Crystal  System  Theory  Remark  E<sub>f</sub> at the electrode's E<sub>F</sub> (N<sub>2</sub> molecule reference) [eV]
interstitial N in a stack of monoclinic HfO2(001) between TiN(111) electrodes  1.4 Å from the electrode's outer plane at interface 1, 6.3×10¹³ per cm²  LAK  one site in one model; not checked against measurements  -2.97